* hexagonal MnAuZn (P-62m, No. 189): r2SCAN meta-GGA intraband plasma frequency 5.17 eV, RMS Fermi velocity 6.39 ×10⁵ m/s, ρ0λ product 14.1 ×10⁻¹⁶ Ω m², smallest intraband plasma frequency 5.03 eV, ωp,max 5.44 eV, product of resistivity and electron mean free path along the most favourable axis 11.3 ×10⁻¹⁶ Ω m²
* CsCo2PaO6 (Cmcm): r²SCAN+U absolute value of the nuclear quadrupole coupling constant of cobalt 89.7 MHz, highest Co NQR frequency 18.0 MHz